Calculated properties

| Formula | Space group | System | Method | Remark | Result |
|---|---|---|---|---|---|
| β-gallium oxide | C2/m, monoclinic | complex of a missing O atom and a substitutional Hf impurity at the Ga site, on a 6-coordinated Ga (⟨Ga–O⟩ = 2.00 Å) and a 4-coordinated O (⟨O–Ga⟩ = 2.01 Å), M = 1 μB (q = +2) and 0 μB (q = +1), metastable structure at q = +2, +1 | r2SCAN meta-GGA | one charge is never the lowest (negative U); the pair isn't bound at some charges | ΔQ (+2/+1) 3.68 amu^½ Å; largest atomic displacement between the +2 and +1 charge states 0.31 Å |
| zinc-blende indium phosphide | - | substitutional Cu impurity at the In site, spin-polarized, total moment 1 μB at charge state -1 and 0 μB at charge state -2 | HISS | - | ΔQ (-1/-2) 2.16 amu^½ Å; largest atomic displacement between the -1 and -2 charge states 0.07 Å |
| wurtzite aluminum nitride | - | substitutional Fe impurity at the Al site, spin-polarized, total moment 5 μB at charge state 0 and 4 μB at charge state -1 | HSE06 hybrid DFT | - | ΔQ (0/-1) 0.79 amu^½ Å; largest atomic displacement between the 0 and -1 charge states 0.10 Å |
| beta-Si3N4 | P63/m | C on Si's site next to a vacancy of N, on the N site with 3 Si neighbours at a mean 1.74 Å, net spin 1 μB at charge 0 and 0 μB at charge -1, in a metastable form at charge 0 | r2SCAN meta-GGA | - | ΔQ (0/-1) 1.23 amu^½ Å; largest atomic displacement between the 0 and -1 charge states 0.25 Å |
| diamond cubic silicon | Fd-3m, cubic | complex of the Ni interstitial and substitutional Bi, spin-polarized, total moment 0 μB at charge state +1 and 1 μB at charge state 0 | r2SCAN meta-GGA | the pair isn't bound at some charges; depends on the cell's size | ΔQ (+1/0) 0.51 amu^½ Å; largest atomic displacement between the +1 and 0 charge states 0.04 Å |
| interstitial hydrogen near the interface between amorphous Y2O3 and the underlying amorphous SiO2 | - | amorphous Y2O3 layer, 3.7 Å away from interface 1, bonded to 1 oxygen when the charge is +1 and to 3 yttrium when it is -1 | HSE06 hybrid DFT | one site in one model; includes a wider rearrangement of the stack; its depth differs with its charge; this method missed its lab check; includes rebonding | ΔQ (+1/-1) 17.8 amu^½ Å |
| carbon | Fd-3m, cubic | S-vacancy complex, spin-polarized, total moment 0 μB at charge state 0 and 1 μB at charge state -1 | HISS | - | ΔQ (0/-1) 0.47 amu^½ Å; largest atomic displacement between the 0 and -1 charge states 0.05 Å |
| ordered Hf0.5Zr0.5O2 | Pc, monoclinic | substitutional La impurity at the Hf site, spin-polarized, total moment 2 μB at charge state +1 and 1 μB at charge state 0 | r2SCAN meta-GGA | the same atoms are lower as another defect | ΔQ (+1/0) 2.85 amu^½ Å; largest atomic displacement between the +1 and 0 charge states 0.20 Å |
| α-Al2O3 | R-3c | interstitial Mo, net spin 3 μB at charge +3 and 2 μB at charge +2 | DD-r2SCAN | the same atoms are lower as another defect | ΔQ (+3/+2) 1.58 amu^½ Å; largest atomic displacement between the +3 and +2 charge states 0.12 Å |
| H at an interstitial site near the interface between the MoS2 monolayer and its amorphous SiO2 overlayer | - | amorphous SiO2 layer, 5.1 Å away from interface 2, bonded to 1 oxygen when the charge is +1 and to 1 silicon when it is -1 | HSE06+D3(BJ) | one site in one model; its depth differs with its charge; this method missed its lab check; includes rebonding | ΔQ (+1/-1) 12.9 amu^½ Å |
| zinc-blende GaAs | F-43m | Te on As's site next to a vacancy of As, net spin 0 μB at charge +2 and 1 μB at charge +1 | HSE06 hybrid DFT | one charge is never the lowest (negative U) | ΔQ (+2/+1) 6.03 amu^½ Å; largest atomic displacement between the +2 and +1 charge states 0.63 Å |
| monoclinic HfO2 | P21/c | interstitial W, net spin 1 μB at charge -1 and 0 μB at charge -2 | r2SCAN meta-GGA | - | ΔQ (-1/-2) 5.82 amu^½ Å; largest atomic displacement between the -1 and -2 charge states 0.31 Å |